First-principles data

With PBEsol on HSE06 geometries, we obtain for gallium incorporated on the zirconium sublattice complexed with titanium incorporated on the zirconium sublattice in monoclinic zirconium(IV) oxide (charge 0, spin 1/2, about C1 symmetry, nucleus: Ti with 7 O at 1.85 to 2.48 Å, part of the defect, 1.96 Å from the atom with the most spin) (remark: a lower, rearranged state exists) a net spin on the atom (in its Voronoi cell) of -0.029 electrons.
With r2SCAN on HSE06 geometries, we obtain for aluminum incorporated on the hafnium sublattice complexed with an oxygen monovacancy in ferroelectric orthorhombic hafnium(IV) oxide (charge +2, spin 1/2, on the O site with 4 Hf at a mean 2.18 Å, about C1 symmetry, nucleus: Hf with 6 O at 2.00 to 2.20 Å, 3.24 Å from the atom with the most spin) (remark: the electron may be partly the host's own) a net spin on the atom (in its Voronoi cell) of -0.004 electrons.
Calculations on a substitutional sulfur atom complexed with a substitutional sulfur atom in diamond (carbon) (charge -1, spin 1/2, about Cs symmetry, nucleus: C with 4 C at 1.54 to 1.56 Å, 3.97 Å from the atom with the most spin) with r2SCAN on HSE06 geometries yield a net spin on the atom (in its Voronoi cell) of 0.017 electrons.
With DD-PBE0 on HSE06 geometries, we obtain for a substitutional gold atom complexed with a substitutional selenium atom in diamond cubic elemental silicon (charge +2, spin 1/2, about Cs symmetry, nucleus: Si with 4 Si at 2.34 to 2.37 Å, 6.08 Å from the atom with the most spin, mean of 2 alike) a net spin on the atom (in its Voronoi cell) of 0.034 electrons.
Calculations on Hf on La's site next to interstitial O in hexagonal La2O3 [P-3m1] (charge 0, spin 1/2, about Cs symmetry, nucleus: La with 8 O at 2.38 to 2.97 Å, 2.97 Å from the atom with the most spin, mean of 2 alike) with HSE06 (remark: this charge is never the stable one) yield a net spin on the atom (in its Voronoi cell) of -0.008 electrons, a net p spin on the atom (in its PAW sphere) of -0.001 electrons, a net d spin on the atom (in its PAW sphere) of -0.004 electrons and a net f spin on the atom (in its PAW sphere) of -0.001 electrons.
With r2SCAN on HSE06 geometries, we obtain for a substitutional carbon atom complexed with a single vacancy in diamond-cubic germanium [Fd-3m] (at the measured lattice, charge -3, spin 1/2, about Cs symmetry, nucleus: Ge with 4 Ge at 2.44 to 2.48 Å, 3.55 Å from the atom with the most spin) a net spin on the atom (in its Voronoi cell) of 0.038 electrons.
With PBEsol on HSE06 geometries, we obtain for F on O's site next to Ga on Sn's site in rutile SnO2 [P42/mnm] (charge +1, spin 1/2, about Cs symmetry, nucleus: F with 2 Sn at 2.14 to 2.15 Å and 1 Ga at 2.36 Å, part of the defect, 3.17 Å from the atom with the most spin) a net spin on the atom (in its Voronoi cell) of 0.000 electrons.
With r2SCAN on HSE06 geometries, we obtain for a carbon antisite on the silicon site complexed with oxygen incorporated on the carbon sublattice in 4H-carborundum [P63mc] (4H polytype, charge +1, spin 1/2, on the hexagonal site of C and the quasi-cubic site of Si, about Cs symmetry, nucleus: Si with 4 C at 1.87 to 1.93 Å, 3.04 Å from the atom with the most spin, mean of 2 alike) a net spin on the atom (in its Voronoi cell) of 0.018 electrons.
Calculations on fluorine incorporated on the oxygen sublattice complexed with hafnium incorporated on the silicon sublattice in low quartz (silicon(IV) oxide) (charge 0, spin 1/2, about C1 symmetry, nucleus: Si with 3 O at 1.61 to 1.62 Å, with the most spin) with DD-PBE0 on HSE06 geometries (remark: this charge is never the stable one) yield a net spin on the atom (in its Voronoi cell) of 0.484 electrons.
Calculations on N on O's site next to interstitial Cu in α-Al2O3 [R-3c] (charge +2, spin 1, about C1 symmetry, nucleus: Cu with 5 O at 1.93 to 2.01 Å, 1 N at 1.94 Å and 2 Al at 2.26 to 2.28 Å, part of the defect and with the most spin) with r2SCAN on HSE06 geometries yield a net spin on the atom (in its Voronoi cell) of 0.868 electrons.
With DD-PBE0 on HSE06 geometries, we obtain for aluminum incorporated on the zirconium sublattice complexed with tungsten incorporated on the hafnium sublattice in hafnium zirconate [Pc] (polar orthorhombic phase, Hf and Zr in alternate (001) planes, charge -1, spin 1, about C1 symmetry, nucleus: Hf with 7 O at 2.05 to 2.25 Å, 3.53 Å from the atom with the most spin) a net spin on the atom (in its Voronoi cell) of 0.003 electrons.
With r2SCAN on HSE06 geometries, we obtain for a hydrogen interstitial defect complexed with a hydrogen interstitial defect in rutile titanium(IV) oxide (charge 0, spin 1, about C1 symmetry, nucleus: O with 3 Ti at 1.87 to 2.03 Å, 7.12 Å from the atom with the most spin) a net spin on the atom (in its Voronoi cell) of 0.010 electrons.